First-principles data

Task: estimate the rev-vdW-DF2 result for the surface reaction H2O(ads) → OH(ads) + H(ads) on Cp-covered Ir(211) (1.6 Cp nm⁻²) (1.82 nm² cell).
Answer: r(O···H) of the scissile bond in the transition structure 1.38 Å, imaginary frequency of the transition state (magnitude, rigid slab) 1105 1/cm, Q_ads^TS (Bader, net) -0.19 e and ΔZPE‡ (forward) -0.18 eV